First-principles data

Compound & Case & Method & d_min(W-Ru) [Å] & d_min(W-Al) [Å] & net atomic charge of the W solute from Bader analysis [e] & Dilation normal to the GB plane relative to the clean GB [Å] \\
\hline
substitutional W on Ru sites at the Σ3 (111)[1-10] STGB in CsCl-structured RuAl & solute coverage of 1.62 nm⁻² & r²SCAN & 2.39 & 2.61 & -0.02 & 0.04 \\